Computed values

* Ba$_{2}$FeAuN [P4/mmm]: HSE06 calculated band gap E$_{g}$ 0.0 eV